Computed values

Formula & Space group & System & Method & Remark & Result \\
\hline
1T-PtSe2 & P-3m1 & sheet, 1 layer & DFT (LDA) & - & ionization potential 5.83 eV \\
Ba1 O9 Sn3 Sr2 & P$\bar{3}$m1, no. 164 & - & AM05 & doubtful: it includes the strain energy of another functional's geometry & energy of mixing from BaSnO3 and SrSnO3 in the Pm-3m structure 1.192 meV/atom \\
Na4SnO3 & Cc & - & SevenNet-0 (machine-learned potential) & - & volume 17.3 Å³/atom \\
Pt1 Si1 Zr1 & F$\bar{4}$3m, no. 216 & - & DFT-PBEsol & - & lattice constant a 6.067 Å; density 9.353 g/cm³; mean distance to the nearest neighbour 2.627 Å; shortest distance between two atoms 2.627 Å \\